* LuRhO3 (Pnma): DFT-r2SCAN volume 11 Å³ per atom
* BiSb3Te6 (Pm): Boltzmann equation in r²SCAN+rVV10 share of the lattice thermal conductivity that is tunnelling between modes at 300 K by the Boltzmann equation in r2SCAN 13.09 %, ratio of the best direction's lattice thermal conductivity to the worst's at 300 K by the Boltzmann equation in r2SCAN 3.69, lattice thermal conductivity in its worst direction at 300 K by the Boltzmann equation in r2SCAN 0.49 W/(m K), mean width of the phonons, as a share of their frequency, at 300 K by the Boltzmann equation in r2SCAN 3.17 %, mean lattice thermal conductivity at 300 K by the Boltzmann equation in r2SCAN 1.30 W/(m K); vs measured: Bi0.5Sb1.5Te3 (alloy, R-3m): thermal conductivity = 0.9 W/(m K) (298 K, lattice part, p-type, excess Te)